Compound  Space group  Case  Method  Remark  Result
BaZrO3  I4/mcm  -1.5% uniaxial strain along [001]  r2SCAN  doubtful  directional harmonic mean hole mass ⟨1/mh*⟩⁻¹ 1.296 m_0
Ni2Cl3Br  C2/m  +1% biaxial strain in the (001) plane  LDA  -  directional harmonic mean hole mass ⟨1/mh*⟩⁻¹ 1.095 m_0; largest on-site spin moment 1.400 μ_B
In2GaSe3  C2/m, no. 12  -  PBE  -  directional harmonic mean hole mass ⟨1/mh*⟩⁻¹ 0.247 m_0
Ti4Pt3NiGe4  R3m, no. 160  -  r2SCAN  -  directional harmonic mean hole mass ⟨1/mh*⟩⁻¹ 0.735 m_0
NaSb  P21/c, no. 14  biaxially strained by -0.8% in the (100) plane  PBEsol  -  directional harmonic mean hole mass ⟨1/mh*⟩⁻¹ 0.782 m_0; strain energy 0.577 meV atom⁻¹; ⟨σ∥⟩ (tension positive) -0.387 GPa
Lu2SSe2  P-6m2, no. 187  -  PBE  -  directional harmonic mean hole mass ⟨1/mh*⟩⁻¹ 0.264 m_0
InAlSe3  R-3c, no. 167  -  mBJ  -  directional harmonic mean hole mass ⟨1/mh*⟩⁻¹ 0.184 m_0
SrTiN2  P4/nmm, no. 129  pressure: 20 GPa  AM05  -  directional harmonic mean hole mass ⟨1/mh*⟩⁻¹ 0.256 m_0